Simulation summary

r2SCAN gives SiO$_{2}$/Si(001) interface with a nearby oxygen vacancy (0.5 Å from interface 1 on the amorphous SiO$_{2}$ side) (remark: one site in one model; one charge is only metastable; the same calculation in HSE06 missed its lab check) a transition level above valence band of Si (+2/+1) of -0.08 eV, a transition level above valence band of Si (+2/0) of -1.26 eV and a transition level above valence band of Si (+1/0) of -2.44 eV.

HSE06 gives V_Si near the Al$_{2}$O$_{3}$/Si(001) interface (0.2 Å into the Si from interface 1, the upper (001) face of Si against Al2O3, at a site bonded to 2 O + 2 Si) (remark: one site in one model; one charge is only metastable; includes a wider rearrangement of the stack; the carrier is trapped on other atoms nearby; its rebonding leaves an atom further out short of a bond; this method missed its lab check) a transition level above valence band of Si (0/-2) of 1.60 eV, a transition level below conduction band of Si (0/-2) of -0.47 eV, a transition level above valence band of amorphous Al2O3 (0/-2) of 3.79 eV and a transition level below conduction band of amorphous Al2O3 (0/-2) of 1.65 eV.

HSE06 predicts that H interstitial near the interfaces of HfO$_{2}$ on SiO$_{2}$ on Si(001) (in a-SiO$_{2}$ at a distance of 1.3 Å from interface 1, where the upper Si(001) surface meets SiO$_{2}$, attached to 1 Si when q = +1 and 1 Si when q = -1) (remark: one site in one model; a metastable level; its rebonding leaves an atom further out short of a bond; not converged with the cell's size; this method missed its lab check) has a transition level above valence band of Si (+1/0) of 0.34 eV, a transition level below conduction band of Si (+1/0) of 0.78 eV, a transition level above valence band of amorphous SiO2 (+1/0) of 4.20 eV, a transition level below conduction band of amorphous SiO2 (+1/0) of 3.27 eV, a transition level above valence band of amorphous HfO2 (+1/0) of 3.54 eV and a transition level below conduction band of amorphous HfO2 (+1/0) of 2.02 eV.

r2SCAN predicts that Si$_{3}$N$_{4}$/Si(001) interface with a nearby nitrogen vacancy (2.1 Å from interface 1 on the amorphous Si$_{3}$N$_{4}$ side) (remark: one site in one model; one charge is only metastable; the same calculation in HSE06 missed its lab check) has a transition level above valence band of Si (0/-1) of 0.99 eV.

HSE06 predicts that Pt on Si's site near the interface of pseudomorphic Si0.75Ge0.25 on Si(001) (Δz = 1.9 Å into Si from interface 1, site with coordination 4 (all Si)) (remark: one site in one model; one charge is only metastable) has a transition level above valence band of Si (-1/-2) of 1.24 eV and a transition level below conduction band of Si (-1/-2) of -0.11 eV.

HISS predicts that a vacant O site near the interface of the ZrO$_{2}$/SiO$_{2}$ stack on the (001) face of Si (4.7 Å from the second SiO$_{2}$/ZrO$_{2}$ interface, numbered 3, into amorphous ZrO$_{2}$, 3 Zr bonded) (remark: one site in one model; a metastable level in HSE06; the same calculation in HSE06 missed its lab check) has a transition level above valence band of Si (+1/0) of 0.66 eV.

r2SCAN predicts that an N dangling bond (backed by two Si) with Se in place of the N near the interface of Si2N2O on Si(001) (0.4 Å into the amorphous Si2N2O from interface 1) (remark: one site in one model; one charge is only metastable; a nearby site is lower; a lower state of another sort isn't counted; the same calculation in HSE06 missed its lab check) has a transition level above valence band of Si (+2/+1) of -0.35 eV and a transition level above valence band of Si (+2/0) of -0.36 eV.

TASK predicts that a vacant O site near the interface of the Hf$_{0.5}$Zr$_{0.5}$O$_{2}$/SiO$_{2}$ stack on the (001) face of Si (0.1 Å on the Hf$_{0.5}$Zr$_{0.5}$O$_{2}$ side of interface 2, the first interface of SiO$_{2}$ with Hf$_{0.5}$Zr$_{0.5}$O$_{2}$) (remark: one site in one model; one charge is only metastable; the glass itself may hold the carrier; the defect moves or rebonds away from this site; includes a wider rearrangement of the stack; the same calculation in HSE06 missed its lab check) has a transition level above valence band of Si (+1/0) of 1.50 eV.

HSE06 predicts that a Si vacancy near the interface of Si4O5N2 on Si(001) (3.4 Å into the Si from interface 1, at a site bonded to 4 Si) (remark: one site in one model; one charge is only metastable; a nearby site is lower; a lower state of another sort isn't counted; this method missed its lab check) has a transition level above valence band of Si (+2/+1) of -0.14 eV, a transition level below conduction band of Si (+2/+1) of 1.27 eV, a transition level above valence band of amorphous Si4O5N2 (+2/+1) of 2.36 eV and a transition level below conduction band of amorphous Si4O5N2 (+2/+1) of 3.64 eV.

r2SCAN predicts that interstitial H near the interface of HfO2 on Si(001) (0.5 Å into the Si from interface 2, the lower (001) face of Si against HfO2, bonded to 1 O at charge +1, bonded to 2 Hf at charge -1) (remark: one site in one model; one charge is only metastable; its depth differs with its charge; the same calculation in HSE06 missed its lab check) has a transition level above valence band of Si (+1/0) of 1.85 eV and a transition level above valence band of Si (0/-1) of -0.66 eV.